First-principles data

According to DD-PBE0 on HSE06 geometries, the germanium–calcium complex (GeAl–CaAl) in AlN (charge +1, spin 1/2, about C1 symmetry, nucleus: Al with 4 N at 1.86 to 1.90 Å, 1.9 Å from the atom with the most spin, the higher in isotropic coupling's size of 2 such) (remark: the isotropic part lacks core polarization) has an a_iso(²⁷Al) of -27.5 MHz and a ²⁷Al dipolar hyperfine coupling b (A∥ = a_iso + 2b) of 0.83 MHz.
At the PBEsol on HSE06 geometries level, the vacancy–silicon complex (VO–SiAl) in theta-Al2O3 (space group C2/m) (charge 0, spin 1/2, on the Al site with 4 O at a mean 1.77 Å and the O site with 3 Al at a mean 1.79 Å, about C1 symmetry, nucleus: Al with 5 O at 1.87 to 2.04 Å, with the most spin) (remark: the isotropic part lacks core polarization) shows an a_iso(²⁷Al) of 533 MHz and a ²⁷Al dipolar hyperfine coupling b (A∥ = a_iso + 2b) of 20.1 MHz.
According to r2SCAN on HSE06 geometries, the aluminum–aluminum complex (AlSn–AlSn) in tetragonal rutile SnO2 (charge -1, spin 1/2, about Cs symmetry, nucleus: Al with 6 O at 1.87 to 2.16 Å, part of the defect, 2.16 Å from the atom with the most spin) (remark: the isotropic part lacks core polarization) has an a_iso(²⁷Al) of -11.6 MHz and a ²⁷Al dipolar hyperfine coupling b (A∥ = a_iso + 2b) of 0.68 MHz.